Calculated properties

r2SCAN meta-GGA predicts that Na2MnTiS4 [P2/m] has a shear modulus of 34 GPa and a Young's modulus of 84 GPa.